Ti2Ta2C3 [R-3m] by r²SCAN -> density 9.98 g/cm^3, energy relative to the most stable decomposition products 6 meV/atom, cohesive energy E$_{c}$ 7.77 eV/atom, DOS at E$_{F}$ 0.19 per eV per atom
NdCu2Zn9 [I41/amd] by r²SCAN -> density 7.93 g/cm^3, energy relative to the most stable decomposition products -32 meV/atom, DOS at E$_{F}$ 0.23 per eV per atom
TaNaSb$_{2}$ [R$\bar{3}$m, no. 166] by r2SCAN+rVV10 -> density 7.65 g/cm^3, energy relative to the most stable decomposition products 154 meV/atom, cohesive energy E$_{c}$ 3.94 eV/atom, DOS at E$_{F}$ 0.36 per eV per atom
Pb$_{11}$Cs$_{12}$SiBr$_{24}$Cl$_{12}$ [P1, no. 1] by r²SCAN -> density 4.60 g/cm^3, energy relative to the most stable decomposition products 35 meV/atom, cohesive energy E$_{c}$ 3.07 eV/atom
NbCu$_{3}$O$_{4}$ [Pnma, no. 62] by r²SCAN -> density 5.45 g/cm^3, energy relative to the most stable decomposition products 114 meV/atom, cohesive energy E$_{c}$ 5.12 eV/atom
PbAgTm [P$\bar{6}$2m, no. 189] by r²SCAN -> density 11.26 g/cm^3, energy relative to the most stable decomposition products 23 meV/atom, DOS at E$_{F}$ 0.12 per eV per atom
Ga$_{3}$Pd$_{7}$ [C2/m, no. 12] by r²SCAN -> density 10.81 g/cm^3, energy relative to the most stable decomposition products 1 meV/atom, cohesive energy E$_{c}$ 4.31 eV/atom, DOS at E$_{F}$ 0.28 per eV per atom
Cd$_{3}$LaAs$_{3}$ [P6$_{3}$/mmc, no. 194], spin polarization neglected by r²SCAN -> density 6.29 g/cm^3, cohesive energy E$_{c}$ 2.93 eV/atom
Sn$_{2}$AuPd$_{2}$ [P3m1, no. 156] by LDA -> density 11.53 g/cm^3, energy relative to the most stable decomposition products 48 meV/atom, DOS at E$_{F}$ 0.30 per eV per atom
TiZrBa$_{2}$O$_{6}$ [Fm$\bar{3}$m, no. 225] by r²SCAN -> density 6.16 g/cm^3, energy relative to the most stable decomposition products 1 meV/atom, cohesive energy E$_{c}$ 6.65 eV/atom
Bi$_{5}$Y$_{6}$Te [C2/m, no. 12] by r2SCAN+rVV10 -> density 7.67 g/cm^3, energy relative to the most stable decomposition products -3 meV/atom, cohesive energy E$_{c}$ 4.68 eV/atom, DOS at E$_{F}$ 0.21 per eV per atom
RhFeSb$_{6}$ [C2/m, no. 12] by r²SCAN -> density 7.46 g/cm^3, energy relative to the most stable decomposition products 26 meV/atom, cohesive energy E$_{c}$ 3.37 eV/atom, DOS at E$_{F}$ 0.08 per eV per atom
Al$_{12}$Pt$_{7}$La$_{2}$ [P$\bar{6}$, no. 174] by r²SCAN -> density 9.03 g/cm^3, energy relative to the most stable decomposition products 24 meV/atom, cohesive energy E$_{c}$ 5.40 eV/atom, DOS at E$_{F}$ 0.24 per eV per atom
Bi$_{2}$In$_{5}$ [C2/m, no. 12] by r2SCAN+rVV10 -> density 8.36 g/cm^3, energy relative to the most stable decomposition products 63 meV/atom, cohesive energy E$_{c}$ 2.58 eV/atom, DOS at E$_{F}$ 0.49 per eV per atom
RhCrTi$_{2}$ [P4/mmm, no. 123] by r²SCAN -> density 7.24 g/cm^3, energy relative to the most stable decomposition products 30 meV/atom, cohesive energy E$_{c}$ 5.03 eV/atom, DOS at E$_{F}$ 0.49 per eV per atom
Zn$_{4}$TeSe$_{3}$ [I$\bar{4}$2m, no. 121] by r²SCAN -> density 5.39 g/cm^3, energy relative to the most stable decomposition products 15 meV/atom, cohesive energy E$_{c}$ 2.73 eV/atom
Ba$_{2}$NaIO$_{6}$ [Fm$\bar{3}$m, no. 225] by r²SCAN -> density 5.97 g/cm^3, energy relative to the most stable decomposition products -81 meV/atom, cohesive energy E$_{c}$ 4.36 eV/atom
CdHg$_{2}$Te$_{3}$ [Cc, no. 9] by r2SCAN+rVV10 -> density 7.15 g/cm^3, energy relative to the most stable decomposition products 4 meV/atom, cohesive energy E$_{c}$ 2.00 eV/atom
KNa2BN2 [I4/mmm] by r²SCAN -> density 2.28 g/cm^3, energy relative to the most stable decomposition products -36 meV/atom, cohesive energy E$_{c}$ 3.79 eV/atom
VMn$_{2}$Ge [Fm$\bar{3}$m, no. 225] by r2SCAN+rVV10 -> density 7.05 g/cm^3, energy relative to the most stable decomposition products -1 meV/atom, cohesive energy E$_{c}$ 4.24 eV/atom, DOS at E$_{F}$ 0.26 per eV per atom
Al$_{4}$InSb$_{5}$ [Imm2, no. 44] by r2SCAN+rVV10 -> density 4.57 g/cm^3, energy relative to the most stable decomposition products 3 meV/atom, cohesive energy E$_{c}$ 3.39 eV/atom
HfZnO$_{3}$ [R$\bar{3}$, no. 148] by r²SCAN -> density 8.41 g/cm^3, energy relative to the most stable decomposition products 114 meV/atom, cohesive energy E$_{c}$ 6.09 eV/atom
Y7Pd40PtSn8 [I4/mmm], no spin by r²SCAN -> density 10.02 g/cm^3, cohesive energy E$_{c}$ 4.66 eV/atom, DOS at E$_{F}$ 0.224 per eV per atom
Os$_{2}$K$_{3}$RbO$_{6}$ [P$\bar{3}$, no. 147] by r²SCAN -> density 4.22 g/cm^3, energy relative to the most stable decomposition products 49 meV/atom, cohesive energy E$_{c}$ 4.48 eV/atom